Crystal	Symmetry	Theory	Total magnetic moment per atom [Bohr magnetons per atom]
SrCdInSbO6	R3	HSE	0.00
AlCu2O2	P-3m1, no. 164	r²SCAN	0.00
Cs2CdSiSe4	Pca21	r2SCAN+rVV10	0.00
K2O6OsRu	R3, no. 146	r2SCAN+rVV10	0.00